Simulation summary

formula  symmetry  functional  density of states within about 0.4 eV of the Fermi level [states/eV per atom]
VNbC2  Fd-3m  LDA  0.469